Computed values

Task: estimate the r2SCAN result for MgCdS2 (space group P3m1).
Answer: shear modulus 18.6 GPa, Young's modulus E 50.5 GPa, Poisson's ratio σ 0.36, crystal density 3.47 g/cc, K 59.8 GPa and universal anisotropy factor A<sub>U</sub> 0.13

Task: estimate the r2SCAN result for the Ba-Pd-In-Ga compound BaPdInGa (space group R3m).
Answer: shear modulus 21.4 GPa, Young's modulus E 56.4 GPa, Poisson's ratio σ 0.32, crystal density 6.58 g/cc, K 50.0 GPa and universal anisotropy factor A<sub>U</sub> 0.17